Simulation summary

PdGe (#63)
functional: DFT-r2SCAN
density: 9.23 g/cm³
energy above competing phases: 187 meV/atom
cohesive energy: 4.22 eV/atom
states at Fermi level: 0.33 per eV per atom

In3Se3S (P-3m1)
functional: r2SCAN+rVV10
density: 5.29 g/cm³
energy above competing phases: 12 meV/atom
cohesive energy: 3.40 eV/atom

Ta8InTe (I4mm)
functional: r2SCAN+rVV10
density: 14.21 g/cm³
energy above competing phases: 62 meV/atom
cohesive energy: 7.22 eV/atom
states at Fermi level: 0.80 per eV per atom

NaZn13-type Cu13Ba
functional: DFT-r2SCAN
density: 8.19 g/cm³
energy above competing phases: -3 meV/atom
cohesive energy: 3.77 eV/atom
states at Fermi level: 0.33 per eV per atom

GaPt3Si5 (#2)
functional: DFT-r2SCAN
density: 9.12 g/cm³
energy above competing phases: -1 meV/atom
cohesive energy: 5.31 eV/atom
states at Fermi level: 0.15 per eV per atom

Y3LaON3 (#160)
functional: r2SCAN+rVV10
density: 6.31 g/cm³
cohesive energy: 6.58 eV/atom
states at Fermi level: 0.127 per eV per atom

Al3Ru4Ge (#47)
functional: DFT-r2SCAN
density: 8.72 g/cm³
energy above competing phases: 1 meV/atom
cohesive energy: 5.61 eV/atom
states at Fermi level: 0.67 per eV per atom

CsBa3CN5F4 (#111)
functional: r2SCAN+rVV10
density: 4.43 g/cm³
energy above competing phases: 18 meV/atom
cohesive energy: 5.20 eV/atom